Computed values

MnP-type zirconium monotelluride, at 300 K by DFT-r2SCAN -> frequency ω at which the normalized cumulative κ_L of 100 nm grains reaches 50% 74 cm⁻¹, frequency ω at which the normalized cumulative κ_L of 100 nm grains reaches 90% 133 cm⁻¹
Ba2SrUO6 in P21/c, negative charge carriers (e⁻) by HSE06 + SOC (remark: The electrons are so heavy that they may hop rather than move in bands, which the calculation assumes) -> maximum power factor divided by relaxation time at room temperature 0.66 ×10¹⁰ W/(m K² s), maximum power factor divided by relaxation time at 600 K 0.38 ×10¹⁰ W/(m K² s), maximum power factor divided by relaxation time at 900 K 0.26 ×10¹⁰ W/(m K² s)